Computed values

| Crystal | Space group | System | Functional | Remark | Result | expt. |
|---|---|---|---|---|---|---|
| ZnSe (zinc(II) selenide) | R3m | - | HSE06 | - | length of lattice vector a 4.028 Å; lattice parameter c 29.69 Å; D_calc 5.172 g/cm³; ⟨d_NN⟩ 2.468 Å | ZnSe (sphalerite, F-43m): density 5.28 g/cm³ |
| Hg4Zn3Te7 | R3m | R3m order with 29% unlike pairs | r2SCAN | - | length of lattice vector a 4.505 Å; lattice parameter c 77.62 Å; D_calc 6.909 g/cm³; ⟨d_NN⟩ 2.728 Å | - |
| Zn₃V₂O₈ (trizinc divanadate) | R-3m | (0001) in-plane biaxial strain of -1% | HSE06 | - | length of lattice vector a 5.957 Å; lattice parameter c 13.97 Å; D_calc 4.942 g/cm³; ⟨d_NN⟩ 1.783 Å; min. Zn–1NN distance 2.038 Å; d_max from Zn to its first coordination shell 2.141 Å | unstrained Zn3V2O8 (Cmce): density 5000 kg/m³ |
| TaTiCo₂ | P4/mmm | -3% uniaxial deformation along [001] | r2SCAN | - | length of lattice vector a 4.411 Å; lattice parameter c 2.749 Å; D_calc 10.76 g/cm³; ⟨d_NN⟩ 2.599 Å; min. Ta–1NN distance 2.599 Å; d_max from Ta to its first coordination shell 3.119 Å | - |
| BaPdS₂ | Cmcm | - | HSE06 | - | length of lattice vector a 6.823 Å; cell length b 10.63 Å; lattice parameter c 5.700 Å; D_calc 4.945 g/cm³; ⟨d_NN⟩ 2.557 Å; min. Ba–1NN distance 3.153 Å | - |
| Bi₂Se | P-3m1 | - | r²SCAN+D3(BJ) | - | length of lattice vector a 4.332 Å; lattice parameter c 17.54 Å; D_calc 8.685 g/cm³; ⟨d_NN⟩ 2.973 Å; min. Se–1NN distance 2.899 Å; d_max from Se to its first coordination shell 3.088 Å | - |
| Pb₃SnSeTe₂S | Pmm2 | (001) in-plane biaxial strain of +1.6% | HSE06 | - | length of lattice vector a 4.471 Å; cell length b 6.417 Å; lattice parameter c 8.771 Å; D_calc 7.302 g/cm³; ⟨d_NN⟩ 3.056 Å; min. Se–1NN distance 2.955 Å | - |
| ordered Ti₀.₈Zr₀.₂Fe | P4/mmm | at 6 GPa | r2SCAN | - | length of lattice vector a 2.950 Å; lattice parameter c 14.81 Å; D_calc 7.239 g/cm³; ⟨d_NN⟩ 2.540 Å; average nearest-neighbor distance at the 8-coordinate Ti site 2.533 Å | - |
| CaH2 | P42/mnm | - | r2SCAN | - | length of lattice vector a 5.081 Å; lattice parameter c 3.654 Å; D_calc 1.482 g/cm³; ⟨d_NN⟩ 2.241 Å; shortest interatomic distance involving Ca 2.241 Å | CaH2 (Pnma): density 1.9 g/cm³ (298 K) |
| Bi₃SbSeTe₅ | R3m | at 2 GPa | HSE06+D3 | - | length of lattice vector a 4.256 Å; lattice parameter c 59.49 Å; D_calc 7.824 g/cm³; ⟨d_NN⟩ 2.999 Å; min. Sb–1NN distance 2.970 Å; d_max from Sb to its first coordination shell 3.106 Å | - |
| MoPSb | Cmc2₁ | (100) in-plane biaxial strain of -0.8% | r2SCAN | - | length of lattice vector a 3.292 Å; cell length b 11.94 Å; lattice parameter c 5.421 Å; D_calc 7.749 g/cm³; ⟨d_NN⟩ 2.500 Å; min. Sb–1NN distance 2.508 Å | - |
| Zn₆TiO₈ | Fm-3m | - | HSE06 | doubtful: two programs disagree under PBEsol | length of lattice vector a 8.561 Å | - |